Calculated properties

- V2CrB6 [P6/mmm], wavelength: 633, thickness: 10: PBEsol, for the best-conducting or the mean polarisation (remark: above a zero of ε1 at 5.59 eV that is too damped to count) lowest plasmon resonance energy (max-conductivity or avg. polarization) 11.23 eV
- NiSbS [P2_13]: r²SCAN, for the best-conducting or the mean polarisation lowest plasmon resonance energy (max-conductivity or avg. polarization) 6.21 eV